DFT results

gamma-germanium nitride [#227], (110)-plane biaxial strain: -2.4%, cell clamped out of plane / r2SCAN / electron effective mass: 0.35 mₑ
C6H6Br2N2O [#2] / HSE06+D3 (remark: doubtful) / electron effective mass: 5.44 mₑ
PdPtSn2S6 [#8] / r2SCAN+rVV10 / electron effective mass: 0.46 mₑ
calcium thiosilicate [#11], constrained to the Sr2SiS4 lattice / PBEsol / electron effective mass: 0.85 mₑ
lithium orthoniobate [#121] / MS1 / electron effective mass: 2.85 mₑ
CaGaAlSe3Te [P1] / r2SCAN (remark: doubtful) / electron effective mass: 0.35 mₑ
Sr2SiS4 [Ama2] / TPSS (remark: doubtful) / electron effective mass: 1.18 mₑ
LaScOSe2 [P4/nmm] / MGGAC / electron effective mass: 0.49 mₑ
Cs2TiCl4IBr [#107] / r2SCAN (remark: doubtful) / electron effective mass: 2.73 mₑ
CaPb2Te3 [#71] / mBJ / electron effective mass: 0.19 mₑ
germanium dibromide [#186] / MS2 / electron effective mass: 0.39 mₑ
Cs2InH5 [#123] / r2SCAN / electron effective mass: 0.42 mₑ
PbZn2O3 [#71], at 10 GPa / PBEsol+U / electron effective mass: 0.93 mₑ
OsSbP [#31] / r2SCAN / electron effective mass: 0.63 mₑ
C12H16CdN2S8 [#12], (010)-plane biaxial strain: +1.6%, cell clamped out of plane / LDA / electron effective mass: 1.83 mₑ
carbon disulfide [#136], at 0.5 GPa / TM (remark: doubtful) / electron effective mass: 1.07 mₑ
RuFeP4 [P2/m], -1% biaxial strain in the (001) plane / rMS-RPBEl / electron effective mass: 1.05 mₑ
SnO [I4/m], -2.4% biaxial strain in the (100) plane / rev-vdW-DF2 / electron effective mass: 0.53 mₑ
Rb2CaCl2Br2 [I4/mmm] / PBEsol / electron effective mass: 0.38 mₑ
Ta2MoO8 [#35], +2.4% (100) biaxial strain / PBEsol (remark: doubtful: the k-points may have missed a band edge, or a crossing of bands) / electron effective mass: 2.96 mₑ
GaAlSb2 [#25] / r2SCAN (remark: doubtful) / electron effective mass: 0.08 mₑ
Hf4ZrS6Se4 [P3m1] / rev-vdW-DF2 / electron effective mass: 0.55 mₑ
Mg3CdF8 [Cmmm], +3% biaxial strain in the (100) plane / r2SCAN / electron effective mass: 0.59 mₑ
GeSi7 [#8], +0.8% (010) biaxial strain / r2SCAN (remark: doubtful) / electron effective mass: 0.27 mₑ